Simulation summary

SrPd(PO4)2 (C2/c); r2SCAN; atomic volume: 12.7 Å³/atom
Ba2(CN2)Cl2 (C2/m); r2SCAN+rVV10; C–N nearest-neighbor distance: 1.23 Å; Ba–N nearest-neighbor distance: 2.77 Å; Ba–Cl nearest-neighbor distance: 3.13 Å
Na7Ga2P5 (P21/m); r2SCAN shifted to the HSE06 gap; n (λ = 589 nm, E at 50° to a): 3.11; refractive index at 22° from [001] at a wavelength of 589 nm: 3.18; n_b(589 nm): 3.33
Sr3InGe3 (C2/m); r2SCAN; Fermi-level density of states: 0.18 per eV per atom
ZrNiIn5 (P4/mmm); r2SCAN; shear elastic modulus: 25.9 GPa; elastic modulus: 70.6 GPa; Poisson's ratio: 0.36; ρ: 8.15 g/cm^3; bulk modulus under hydrostatic loading: 85.2 GPa; elastic anisotropy (universal index): 0.93
Hf6CoSn2 (P-62m); r2SCAN; atomic volume: 20.5 Å³/atom
Zr3TiMn8 (P1); r2SCAN; atomic volume: 16.1 Å³/atom
AuPuI6 (P-1); HSE06; calculated bandgap energy: 1.13 eV
Ca2PdAg6 (C2/m); r2SCAN; volume-normalised absorption cross-section of a small spherical particle in water over 400–700 nm: 41 μm²/μm³; volume-normalised absorption cross-section of a small spherical particle in water over 700–1350 nm: 3.4 μm²/μm³
YAuGa6 (P4/mmm); r2SCAN; reflectance trough wavelength: 560 nm; dip reflectivity R_dip: 61 %
SrPt2Al9 (I41/amd); r2SCAN; imaginary part of the interband dielectric function at 3 eV: 17; imaginary part of the interband dielectric function at 5 eV: 5.9
BaInMoF6 (P-3); r2SCAN+U (remark: Some of its fitted couplings may be false, so none of these values can be relied on); critical temperature for antiferromagnetic order: 0.92 K; mean-field critical temperature: 1.1 K; Weiss constant θ: -0.28 K; magnon bandwidth: 0.23 meV; maximum spin-wave velocity: 0.091 km s⁻¹; lowest spin-wave speed c_min: 0.08 km s⁻¹
SrAg2SnSe2S2 (C2); r2SCAN+SOC; spin splitting ΔE_VB: 0.00 meV; spin-orbit-induced spin splitting in the conduction band: 0.00 meV; spin-splitting strength α in the conduction band: 0.10 eV Å
V5Cr4Rh (P4/mmm); r2SCAN; V 3d orbital occupancy per atom: 3.9; occupied V 3d band centre relative to E_F: -1.81 eV; Cr 3d orbital occupancy per atom: 5.2; occupied Cr 3d band centre relative to E_F: -1.73 eV; Rh 4d orbital occupancy per atom: 8.3; occupied Rh 4d band centre relative to E_F: -3.70 eV
NaPdF6 (R-3); r2SCAN; formation energy: -1.71 eV/atom
MgPtIn5 (P4/mmm); r2SCAN; formation energy: -0.24 eV/atom
ScTaFeRu (P4mm); r2SCAN+SOC; Sc orbital moment for magnetization along the c axis: 0.001 Bohr magnetons; Ta orbital moment for magnetization along the c axis: -0.007 Bohr magnetons; Fe orbital moment for magnetization along the c axis: 0.018 Bohr magnetons; Ru orbital moment for magnetization along the c axis: 0.005 Bohr magnetons; orbital moment μ_L of Sc for spins parallel to the a axis: -0.003 Bohr magnetons; orbital moment μ_L of Ta for spins parallel to the a axis: -0.012 Bohr magnetons
Rh6ZnAl5 (Cmmm); r2SCAN; maximum ρλ over the transport axes: 24.8 ×10⁻¹⁶ Ω m²
PbLa2Cl8 (C2/m); r2SCAN+rVV10; atomic volume: 25.2 Å³/atom
La5Sn2Ge (Pbam); r2SCAN; formation energy: -0.84 eV/atom
V6Ga2N (I4/mmm); r2SCAN; mean atoms-in-molecules (AIM) basin volume for V: 11.6 Å^3; mean atoms-in-molecules (AIM) basin volume for Ga: 17.5 Å^3; mean atoms-in-molecules (AIM) basin volume for N: 9.9 Å^3
LiTl3Mn2Br9 (P-3m1); HSE06; calculated E_g (one spin channel): 4.29 eV
ZrNiAs (P-6m2); r2SCAN; atomic volume: 16.0 Å³/atom
RuSbAs (Pmn21); r2SCAN; elastic modulus c11: 234 GPa; elastic modulus c12: 38.7 GPa; elastic modulus c13: 90.6 GPa; elastic modulus c22: 331 GPa; elastic modulus c23: 94.9 GPa; elastic modulus c33: 281 GPa